{"formula": "the reaction CH3CH2I* → CH3CHI* + H* on Rh(111) precovered with 9.9 F per nm²", "case": "1.01 nm² cell", "xc": "rev-vdW-DF2", "remark": "this method missed its lab check on clean surfaces' barriers; any barrier to entering the layer is left out", "energy of the transition state relative to the gas-phase reactant [eV]": -0.88}
{"formula": "surface reaction CH3OH* → CH3O* + H* over Ir(111) in the presence of 1.9 adsorbed acac groups per nm²", "case": "1.61 nm² cell, acac: acetylacetonate", "xc": "r2SCAN+rVV10//rev-vdW-DF2", "remark": "the same calculation in rev-vdW-DF2 missed its lab check on clean surfaces' barriers; the barrier may be too high, as the path starts above the reactants' lowest state; any barrier to entering the layer is left out", "energy of the transition state relative to the gas-phase reactant [eV]": -0.15}